* Na2Ge2O5 (P2_1/c): HSEsol heat of formation -1.9 eV/atom
* Cs3B11CH2 (I4mm): r2SCAN+rVV10 heat of formation -0.1 eV/atom
* NiGe2F6 (Pa-3): r2SCAN+U heat of formation -2.2 eV/atom
* RhRu7Si8 (Pm-3m): r2SCAN meta-GGA heat of formation -0.6 eV/atom
* WRuSn6Bi4Y4O28 (P1): r2SCANh heat of formation -2.2 eV/atom
* ZrIn7Lu27N35 (R3): r2SCAN meta-GGA heat of formation -1.6 eV/atom
* SnScNaO4 (Pmc2_1): r2SCAN meta-GGA heat of formation -2.6 eV/atom
* Co5Ga4Ge (R-3m): r2SCAN meta-GGA heat of formation -0.1 eV/atom
* Ni2Sn5 (I4/mmm): r2SCAN meta-GGA heat of formation -0.1 eV/atom
* PdGe4O4 (F-43m): r2SCAN+rVV10 heat of formation -1.0 eV/atom
* CsRb2VSe3S (Pnma): r2SCAN+rVV10 heat of formation -1.3 eV/atom
* Na3BO3 (R-3c): r2SCAN meta-GGA heat of formation -2.1 eV/atom
* RuCoCaSi2 (Cmme): r2SCAN meta-GGA heat of formation -0.6 eV/atom
* CsMgScSe2S (P2/m): r2SCAN+rVV10 heat of formation -1.7 eV/atom
* Pd6YNaB (F-43m): r2SCAN meta-GGA heat of formation -0.6 eV/atom
* BiYO3 (R-3): r2SCAN meta-GGA heat of formation -2.5 eV/atom
* Sn2Ca6O (Fm-3m): r2SCAN meta-GGA heat of formation -1.2 eV/atom
* Y2C (R-3m): DFT (PBEsol) heat of formation -0.3 eV/atom
* CsSi3P2 (C2/m): r2SCAN+rVV10 heat of formation -0.3 eV/atom
* SnZnLiSbO6 (R3): r2SCAN+rVV10 heat of formation -1.9 eV/atom
* Ga3Ni2Co (P-3m1): r2SCAN meta-GGA heat of formation -0.3 eV/atom
* MgBeC (P63/mmc): r2SCAN meta-GGA heat of formation 0.0 eV/atom
* BiInO3 (I4/m): r2SCAN meta-GGA heat of formation -1.4 eV/atom
* Ni2GeSb (P-6m2): r2SCAN meta-GGA heat of formation -0.2 eV/atom